Simulation summary

MS-B86bl predicts that a (11-20) slab of BiCa2Sb (space group R3m, #160) (9.8 Å slab) (remark: doubtful: the gap is so narrow that the bands may be crossed or inverted) has a calculated min. direct gap of 0.125 eV.